## hexagonal LaAuGe (No. 187)
N12 results
remark: doubtful: it includes the strain energy of another functional's geometry
E_form: -0.81 eV/atom

## trigonal MgHgCdTe3 (No. 156), copper atom occupying a cadmium lattice site (site 2 of 2), 16.7% Cu-doped
DFT (PBEsol) results
remark: doubtful
net magnetic moment of the simulation cell (spin only): 0.236 μB
highest spin moment of any atom: 0.042 μB